Computed values

## YNi2Ga (P63/mmc), -3% biaxial strain in the (0001) plane
r²SCAN results
lattice parameter a: 3.986 Å
cell parameter along the c axis: 9.143 Å
density: 7.286 g/cm³
average distance from each atom to its closest neighbor: 2.486 Å
minimum first-shell distance around Ga: 2.367 Å
distance from Ga to its farthest first-shell neighbor: 2.367 Å